Calculated properties

BaYMnS4 in P-1; r2SCAN shifted to the HSE06 gap; calculated optical absorption onset relative to Eg 0.15 eV; direct absorption onset at α = 10 μm⁻¹ 2.19 eV; linear absorption coefficient (direct transitions, 589 nm) 3.9 per μm; ideal solar cell efficiency for a 0.5 μm thick absorber with direct absorption only 28.0 %
trigonal indium chromium vanadium fluoride InCrVF6 in P312, no. 149; r2SCAN+U shifted to the HSE06 gap; calculated optical absorption onset relative to Eg 0.11 eV; direct absorption onset at α = 10 μm⁻¹ 2.63 eV; linear absorption coefficient (direct transitions, 589 nm) 0.00 per μm; ideal solar cell efficiency for a 0.5 μm thick absorber with direct absorption only 7.8 %
Nd3N2SeBr in Pnma; r2SCAN+rVV10 shifted to the HSE06 gap (remark: 4f levels left out); calculated optical absorption onset relative to Eg 0.01 eV; direct absorption onset at α = 10 μm⁻¹ 3.17 eV; linear absorption coefficient (direct transitions, 589 nm) 1.4 per μm; ideal solar cell efficiency for a 0.5 μm thick absorber with direct absorption only 23.4 %
RbCu2TaSe4 in Ama2; r2SCAN+rVV10 shifted to the HSE06 gap; calculated optical absorption onset relative to Eg 0.20 eV; direct absorption onset at α = 10 μm⁻¹ 3.11 eV; linear absorption coefficient (direct transitions, 589 nm) 0.00 per μm; ideal solar cell efficiency for a 0.5 μm thick absorber with direct absorption only 7.2 %
Mn3Cr(PO4)6 in R3; r2SCAN+U shifted to the HSE06 gap; calculated optical absorption onset relative to Eg 0.01 eV; direct absorption onset at α = 10 μm⁻¹ 1.14 eV; linear absorption coefficient (direct transitions, 589 nm) 13 per μm; ideal solar cell efficiency for a 0.5 μm thick absorber with direct absorption only 31.6 %
NbHPo2 in R3m; r2SCAN shifted to the HSE06 gap + spin-orbit coupling; calculated optical absorption onset relative to Eg 0.40 eV; direct absorption onset at α = 10 μm⁻¹ 1.59 eV; linear absorption coefficient (direct transitions, 589 nm) 34 per μm; ideal solar cell efficiency for a 0.5 μm thick absorber with direct absorption only 19.8 %
monoclinic silver chromium bromide AgCrBr4 in P2/m, no. 10; r2SCAN+U+rVV10 shifted to the HSE06 gap; calculated optical absorption onset relative to Eg 0.28 eV; direct absorption onset at α = 10 μm⁻¹ 2.02 eV; linear absorption coefficient (direct transitions, 589 nm) 20 per μm; ideal solar cell efficiency for a 0.5 μm thick absorber with direct absorption only 19.3 %
monoclinic dithionitronium hexafluoroarsenate in C2/m, no. 12; r2SCAN+rVV10 shifted to the HSE06 gap; calculated optical absorption onset relative to Eg 0.01 eV; direct absorption onset at α = 10 μm⁻¹ 3.37 eV; linear absorption coefficient (direct transitions, 589 nm) 0.00 per μm; ideal solar cell efficiency for a 0.5 μm thick absorber with direct absorption only 2.1 %
monoclinic potassium lanthanum uranium telluride K2LaUTe4 in P2/m, no. 10; r2SCAN+rVV10 shifted to the HSE06 gap; calculated optical absorption onset relative to Eg 0.04 eV; direct absorption onset at α = 10 μm⁻¹ 3.43 eV; linear absorption coefficient (direct transitions, 589 nm) 3.5 per μm; ideal solar cell efficiency for a 0.5 μm thick absorber with direct absorption only 30.3 %
Ti4VO8 in P1; r2SCAN+U shifted to the HSE06 gap; calculated optical absorption onset relative to Eg 0.21 eV; direct absorption onset at α = 10 μm⁻¹ 1.63 eV; linear absorption coefficient (direct transitions, 589 nm) 30 per μm; ideal solar cell efficiency for a 0.5 μm thick absorber with direct absorption only 26.9 %
Ba2InRuO6 in P-3m1; r2SCAN shifted to the HSE06 gap; calculated optical absorption onset relative to Eg 0.29 eV; direct absorption onset at α = 10 μm⁻¹ 3.08 eV; linear absorption coefficient (direct transitions, 589 nm) 0.00 per μm; ideal solar cell efficiency for a 0.5 μm thick absorber with direct absorption only 6.3 %
rhombohedral Ba8As3PBr4 in R-3m, no. 166; r2SCAN+rVV10 shifted to the HSE06 gap; calculated optical absorption onset relative to Eg 0.02 eV; direct absorption onset at α = 10 μm⁻¹ 2.48 eV; linear absorption coefficient (direct transitions, 589 nm) 6.8 per μm; ideal solar cell efficiency for a 0.5 μm thick absorber with direct absorption only 26.6 %